Simulation summary

According to DFT (r2SCAN), Al₅Sb₃Te₃ (space group Cm) has a static dielectric constant ε0 of 10.8.
At the hybrid DFT (HSE06) level, orthorhombic Y₂TiO₅ (space group Pnma) shows a static dielectric constant ε0 of 14.4.
At the r2SCAN0 level, Y3AlO6 (space group Cmc21) shows a static dielectric constant ε0 of 12.3.
According to r2SCAN+D4, AcSiSe₃ (space group P2₁/c) has a static dielectric constant ε0 of 12.5.
At the DFT (r2SCAN) level, alumotantite (aluminum tantalate) shows a static dielectric constant ε0 of 33.0.
At the r2SCAN+U level, the magnesium tungsten oxide Mg₃WO₆ (space group R3̄) shows a static dielectric constant ε0 of 19.0.
At the hybrid DFT (HSE06) level, Ruddlesden-Popper barium orthoplumbate shows a static dielectric constant ε0 of 30.5.
According to r2SCAN+U, the copper molybdenum oxide Cu₄Mo₅O₁₇ (space group P1̄) has a static dielectric constant ε0 of 14.6.
According to r2SCAN, with HSE06's ε∞, defect chalcopyrite manganese gallium selenide has a static dielectric constant ε0 of 9.0.
According to hybrid DFT (HSE06), the scandium molybdenum oxide ScMo₂O₆ (space group P2₁/c) has a static dielectric constant ε0 of 28.1.
At the PBE0 level, LiBeBO₃ (space group P1̄) shows a static dielectric constant ε0 of 5.9.
According to hybrid DFT (HSE06), W3Sb2O12 (space group P21/c) has a static dielectric constant ε0 of 15.1.
At the r2SCANh level, Sr22Nb10O47 (space group P1) shows a static dielectric constant ε0 of 14.9.
According to DFT (r2SCAN), rubidium tungstate (Rb₂WO₄) (space group C2/m) has a static dielectric constant ε0 of 6.2.
At the r2SCAN+D4 level, Cu2SiSe3 (space group P31) shows a static dielectric constant ε0 of 12.0.
At the r2SCANh level, defect chalcopyrite cadmium gallium telluride shows a static dielectric constant ε0 of 10.8.
At the r2SCAN+U, with HSE06's ε∞ level, the holmium tungsten oxide Ho₃WO₇ (space group C222₁) shows a static dielectric constant ε0 of 27.8.
According to r2SCANh, the thulium copper selenide TmCuSe₂ (space group P3m1) has a static dielectric constant ε0 of 14.0.
At the r2SCAN+U+rVV10, with HSE06's ε∞ level, Ge₂MoO₆ (space group C2/c) shows a static dielectric constant ε0 of 10.6.
At the DFT (r2SCAN) level, Ca5Mo2N7 (space group P-1) shows a static dielectric constant ε0 of 13.9.
At the r2SCAN+U, with HSE06's ε∞ level, the lithium manganese vanadium fluoride LiMnVF₆ (space group P321) shows a static dielectric constant ε0 of 7.3.
At the r2SCAN, with HSE06's ε∞ level, Ni₃Mo₂O₈(TeO₃) (space group C2/m) shows a static dielectric constant ε0 of 9.1.
At the HSEsol level, ordered Cd₀.₇₅Zn₀.₂₅S (space group P4̄3m) shows a static dielectric constant ε0 of 8.6.
At the r2SCAN, with HSE06's ε∞ level, the cadmium neptunium oxide CdNpO₄ (space group Cmmm) shows a static dielectric constant ε0 of 13.5.
According to DFT (r2SCAN), silver(III) oxide (Ag₂O₃) (space group Fdd2) has a static dielectric constant ε0 of 13.0.
According to r2SCAN+U, with HSE06's ε∞, pyrochlore Lu2V2O7 (space group Fd-3m) has a static dielectric constant ε0 of 150.4.
At the r2SCANh level, Aurivillius-phase Bi₂W₂O₉ (space group Pbcn) shows a static dielectric constant ε0 of 41.1.
At the r2SCANh level, chalcopyrite CuBSe₂ shows a static dielectric constant ε0 of 9.1.
According to r2SCANh, B1 yttrium nitride has a static dielectric constant ε0 of 67.2.
At the B3LYP level, Ba3Hf2O7 (space group I4/mmm) shows a static dielectric constant ε0 of 33.3.
At the r2SCANh level, ordered Sr₀.₂₅Ca₀.₇₅HfO₃ (space group Pm) shows a static dielectric constant ε0 of 28.1.
According to DFT (r2SCAN), the scandium zirconium oxide Sc₂ZrO₅ (space group Pnma) has a static dielectric constant ε0 of 31.0.